DFT-HSE06 run on monoclinic CuS3ScSn [P21/m, No. 11], Pb_Cu, on 1 of 6 sublattice sites (remark: doubtful: a label or description may not fit the structure that was computed) finished: energy of substitution = 1.8 eV
optB86b-vdW run on hexagonal BaGe2Rh3 [P6/mmm, No. 191], La_Ba, on 1 of 6 sublattice sites (remark: doubtful: it includes the strain energy of another functional's geometry) finished: energy of substitution = -1.0 eV
DFT-HSE06 run on tetragonal SiZr2 [I4/mcm, No. 140], vanadium incorporated on the Zr sublattice, on 1 of 16 sublattice sites (remark: doubtful: it includes the strain energy of another functional's geometry) finished: energy of substitution = 1.3 eV
DFT (LDA) run on hexagonal Ba4Nb2O9 [P63/m, No. 176], Ta_Nb, on 1 of 4 sublattice sites (remark: doubtful: it includes the strain energy of another functional's geometry) finished: energy of substitution = -0.4 eV